Computed values

Within DD-r2SCAN, the complex formed by titanium at the silicon position and boron at the silicon position in beta-silicon nitride (in its lowest form at each charge) (remark: the pair may not be bound; the supercell may bias an open shell's anisotropy; not checked against measurements) is found to have a slope of the formation energy with tensile biaxial strain in the (001) plane (charge -2, Fermi level at the valence band top) of -6 meV/%, a slope of the formation energy with tensile strain under uniaxial stress along [100] (charge -2, Fermi level at the valence band top, minimum over orientations) of -67 meV/% and a slope of the formation energy with tensile strain under uniaxial stress along [100] (charge -2, Fermi level at the valence band top, maximum over orientations) of 42 meV/%. Within HSE06 ΔSCF on r2SCAN+rVV10 geometries, an O atom (bonded to C and Hf, and to Si of the surface) of intact adsorbed Hf(MeCp)2Me(OMe) on a-SiO2 (4.1 F/nm²) (coverage 0.69 per nm²) (remark: its lab check passed, but had no case like this; one small patch, and a learned potential made the glass; the surface is metastable, as it has a lower form; partly dissociated, with a bond stretched by over 18%) is found to have a core-level O 1s binding energy (from the vacuum level of the adsorbate-free surface, calibrated to one measured line) of 538.60 eV and a core-level O 1s binding-energy shift (relative to the substrate's own line) of -0.20 eV. Pca2₁ Hf0.5Zr0.5O2 with 3.12% Sr on cation sites, compensated by vacancies on 1.56% of O sites ((001) film at -3% biaxial strain, one quasi-random Zr16Hf15SrO63 cell, uniform polarization reversal with the polar and spacer layers swapping roles) was studied in HSE06 on r2SCAN+rVV10 geometries, where its calculated band gap (at the transition state) equals 5.4 eV. The band of the bend of OH bonded to two Zn (mixed with the Mo-O stretch of O bonded to Ga and Mo; the 2nd highest in wavenumber of 3 such; one mode per cell) at the reacting site before the step O-MoO2Cl* + H2O → O-MoO2(OH)* + HCl (earlier: MoO2Cl2 binds at O-H and loses Cl as HCl) on a-InGaZnO4 with 6.9 surface OH sites per nm² (1.2 nm² cell) was studied in rev-vdW-DF2 (remark: such values missed their lab check in r2SCAN+rVV10; one small patch, and a learned potential made the glass), where its harmonic wavenumber equals 787 cm-1.